First-principles data

At the transition-state theory on r2SCAN+rVV10 (no better than guessing on published processes) level, the initial uptake of MoO2Cl2 after the inhibitor butylphosphonic acid (100 Pa; a layer with a one-molecule gap in each cell wherever it stays) on bare Mo(110) vs. a-SiO2 (4.1 OH/nm²) (p_precursor = 10 Pa) (remark: this method missed its lab check on sticking probabilities; first steps on ideal surfaces, not a film's selectivity; one patch of a glass that a learned potential made; the slab has a lower form; this approach missed its lab check on selectivity; uptake on SiO2 may be too high) shows a log10 of the uptake selectivity for Mo(110) over SiO2 (ratio of rates) at 250 °C of -7.7.